Calculated properties

According to r²SCAN+rVV10, a cluster of 6 Sb atoms on the bare (0001) surface of α-Al₂O₃ (lowest-lying isomer found, unreacted with the support) (remark: this method missed its lab check) has an energy gain per atom on clustering of isolated adatoms (positive if clustering is favorable) of 1.46 eV, an adatom detachment energy (one atom, final state an isolated adatom) of 1.88 eV, a cluster binding energy per atom with respect to atoms in vacuum (> 0 if bound) of 2.56 eV, a fragmentation energy into adsorbed clusters of 4 and 2 atoms of 1.03 eV and a fragmentation energy into adsorbed clusters of 3 and 3 atoms of 1.06 eV.